First-principles data

RPBE//r2SCAN+rVV10 run on F/Pd(111) with 7.6 F atoms nm⁻² adsorbed on the originally clean surface, periodic surface cell, 0.79 nm² in area (remark: a rebuilt layer, which a real surface needn't reach; its electronic state is in doubt; r2SCAN+rVV10 missed its lab check on level shifts; r2SCAN+rVV10's magnetism here may be an artefact) finished: surface work function = 6.30 eV, ΔΦ relative to the unmodified surface = 1.27 eV